ordered In0.5Ga0.5Se (No. 156), freestanding sheet, 1 layer thick | vdW-DF-cx (remark: doubtful) | electron affinity (EA) 4.3 eV
KPZn (No. 194), (11-20) face, t_film = 6.1 Å | GAM | electron affinity (EA) 2.8 eV
Pt3S5Te, freestanding sheet | HSE03 (remark: doubtful) | electron affinity (EA) 4.0 eV
CsHgBrI2 (P21/m), (010) surface, 16.8 Å film | r²SCAN | electron affinity (EA) 3.7 eV